At the DFT-PBEsol level, the Pt solute atom at the (100) surface of cubic copper (space group Fm3̄m) (Pt embedded in the topmost layer at the base of the step, replacing one Cu, Pt–Pt spacing 7.6 Å along the step, steps running along [011] between 11.4 Å terraces on non-reconstructed vicinal (9 1̄ 1)) (remark: converged only to about 0.04 eV) shows a work-function shift Δφ with respect to the clean surface of 0.08 eV.

According to DFT-PBEsol, the Si solute atom at the (110) surface of cubic wolfram (space group Im3̄m) (Si embedded in the topmost layer at the base of the step, replacing one W, Si–Si spacing 8.2 Å along the step, steps running along [11̄1] between 11.6 Å terraces on non-reconstructed vicinal (5 4 1̄)) (remark: converged only to about 0.04 eV) has a work-function shift Δφ with respect to the clean surface of 0.01 eV.

At the DFT-PBEsol level, the Si solute atom at the (111) surface of cubic cobalt metal (space group Fm3̄m) (Si substituting for a mid-terrace surface Co atom on unreconstructed vicinal (332), close-packed B-type steps (triangular microfacet), terrace width 11.3 Å, one Si per 7.3 Å of step) (remark: converged only to about 0.04 eV) shows a work-function shift Δφ with respect to the clean surface of 0.00 eV.